First-principles data

r2SCAN shifted to the HSE06 gap run on tetragonal F5K3NpO2 (I4_1/amd, #141) finished: onset of direct absorption at 1 per μm = 5.81 eV, computed onset above band gap = 1.82 eV, onset of direct absorption at 10 per μm = 5.89 eV, direct absorption at 589 nm = 0.00 per μm, efficiency of an ideal solar cell 0.5 μm thick by direct absorption = 0.0 %
r2SCAN shifted to the HSE06 gap run on orthorhombic AgCsF4Rb2 (Cmcm, #63) finished: onset of direct absorption at 1 per μm = 4.92 eV, computed onset above band gap = 0.24 eV, onset of direct absorption at 10 per μm = 8.02 eV, direct absorption at 589 nm = 0.00 per μm, efficiency of an ideal solar cell 0.5 μm thick by direct absorption = 0.0 %
r2SCAN+U shifted to the HSE06 gap run on F7FeMgNa2 weberite finished: onset of direct absorption at 1 per μm = 5.41 eV, computed onset above band gap = 0.04 eV, onset of direct absorption at 10 per μm = 6.39 eV, direct absorption at 589 nm = 0.00 per μm, efficiency of an ideal solar cell 0.5 μm thick by direct absorption = 0.0 %
r2SCAN shifted to the HSE06 gap run on SrGa3Al9O19 (P63/mmc) finished: onset of direct absorption at 1 per μm = 5.79 eV, computed onset above band gap = 0.47 eV, onset of direct absorption at 10 per μm = 7.01 eV, direct absorption at 589 nm = 0.00 per μm, efficiency of an ideal solar cell 0.5 μm thick by direct absorption = 0.0 %
r2SCAN+rVV10 shifted to the HSE06 gap run on CsNa2TeCl (Cmcm) finished: onset of direct absorption at 1 per μm = 3.28 eV, computed onset above band gap = 0.10 eV, onset of direct absorption at 10 per μm = 3.98 eV, direct absorption at 589 nm = 0.00 per μm, efficiency of an ideal solar cell 0.5 μm thick by direct absorption = 2.4 %
r2SCAN+rVV10 shifted to the HSE06 gap run on C6H6CuN8O4 (P21/c) finished: onset of direct absorption at 1 per μm = 4.75 eV, computed onset above band gap = 0.51 eV, onset of direct absorption at 10 per μm = 5.50 eV, direct absorption at 589 nm = 0.00 per μm, efficiency of an ideal solar cell 0.5 μm thick by direct absorption = 0.0 %
r2SCAN+rVV10 shifted to the HSE06 gap run on Li2PbI4 (C2/m) finished: onset of direct absorption at 1 per μm = 3.31 eV, computed onset above band gap = 0.19 eV, onset of direct absorption at 10 per μm = 3.75 eV, direct absorption at 589 nm = 0.00 per μm, efficiency of an ideal solar cell 0.5 μm thick by direct absorption = 2.3 %
r2SCAN shifted to the HSE06 gap run on triclinic Cs4Mo3O20U3 (P1, #1) finished: onset of direct absorption at 1 per μm = 4.20 eV, computed onset above band gap = 0.01 eV, onset of direct absorption at 10 per μm = 4.68 eV, direct absorption at 589 nm = 0.00 per μm, efficiency of an ideal solar cell 0.5 μm thick by direct absorption = 0.0 %
r2SCAN+rVV10 shifted to the HSE06 gap run on monoclinic Br8Cs2Sr3 (C2/m, #12) finished: onset of direct absorption at 1 per μm = 5.83 eV, computed onset above band gap = 0.16 eV, onset of direct absorption at 10 per μm = 6.55 eV, direct absorption at 589 nm = 0.00 per μm, efficiency of an ideal solar cell 0.5 μm thick by direct absorption = 0.0 %
r2SCAN+rVV10 shifted to the HSE06 gap run on rhombohedral Br8Cd3Sn (R-3m, #166) finished: onset of direct absorption at 1 per μm = 3.77 eV, computed onset above band gap = 1.10 eV, onset of direct absorption at 10 per μm = 4.09 eV, direct absorption at 589 nm = 0.00 per μm, efficiency of an ideal solar cell 0.5 μm thick by direct absorption = 0.2 %
r2SCAN shifted to the HSE06 gap run on NaHSO4·H2O (Cc) finished: onset of direct absorption at 1 per μm = 8.25 eV, computed onset above band gap = 0.79 eV, onset of direct absorption at 10 per μm = 9.59 eV, direct absorption at 589 nm = 0.00 per μm, efficiency of an ideal solar cell 0.5 μm thick by direct absorption = 0.0 %
r2SCAN shifted to the HSE06 gap run on monoclinic aluminum niobate (P2/c, #13) finished: onset of direct absorption at 1 per μm = 4.92 eV, computed onset above band gap = 0.16 eV, onset of direct absorption at 10 per μm = 5.16 eV, direct absorption at 589 nm = 0.00 per μm, efficiency of an ideal solar cell 0.5 μm thick by direct absorption = 0.0 %